Formula; Space group; Case; Method; Remark; Result
ordered Zr0.5Ti0.5Si(100) surface; Pmn21, orthorhombic; film thickness 3.7 Å; PBEsol; -; electronic density of states near the Fermi level (within about 0.2 eV) 0.748 states/eV per atom
intermetallic Fe5PtNi4(110) surface; Pmmm, orthorhombic; film thickness 6.3 Å; r2SCAN; -; "electronic density of states near the Fermi level (within about 0.2 eV) 0.809 states/eV per atom; spin polarisation near the Fermi level -53.92 %; maximum site-projected spin moment 3.218 μ_B"
La; -; slab model of the (10-10) surface, ~10 Å thick, outermost La replaced by Li; PBEsol; -; electronic density of states near the Fermi level (within about 0.2 eV) 1.254 states/eV per atom
rutile VO2; P42/mnm, tetragonal; -; LDA; -; "electronic density of states near the Fermi level (within about 0.2 eV) 0.538 states/eV per atom; spin polarisation near the Fermi level 88.39 %; maximum site-projected spin moment 1.132 μ_B"
intermetallic LuAl3(0001) surface; P63/mmc, hexagonal; film thickness 4.6 Å; LDA (VWN); doubtful; electronic density of states near the Fermi level (within about 0.2 eV) 0.476 states/eV per atom
InSbTe3; R3m; -; PBEsol+D3(BJ); doubtful; electronic density of states near the Fermi level (within about 0.2 eV) 0.186 states/eV per atom
Hf2NbN3 (hafnium niobium nitride); P-3m1, trigonal; (10-10) facet, film thickness 8.3 Å; PBE; -; electronic density of states near the Fermi level (within about 0.2 eV) 0.465 states/eV per atom
YB2C2(101) surface; P4/mbm, tetragonal; film thickness 5.8 Å; PBEsol; -; electronic density of states near the Fermi level (within about 0.2 eV) 0.340 states/eV per atom
intermetallic PtCu2(100) surface; I4/mmm, tetragonal; film thickness 4.1 Å; PBEsol; doubtful: the cell's symmetry or starting geometry may have kept it from a lower structure; electronic density of states near the Fermi level (within about 0.2 eV) 0.757 states/eV per atom
HfPtSe3Te; Pm; sheet, 2 layers; PBE+D3(BJ); doubtful; electronic density of states near the Fermi level (within about 0.2 eV) 0.151 states/eV per atom
intermetallic MoNi; -; slab model of the (001) surface, t_film ≈ 11 Å, surface ∥ parent {001}_tet; PBE; -; electronic density of states near the Fermi level (within about 0.2 eV) 1.576 states/eV per atom
VTaC2; P4/mmm; (110) surface, 8.6 Å film; PBEsol; -; electronic density of states near the Fermi level (within about 0.2 eV) 0.546 states/eV per atom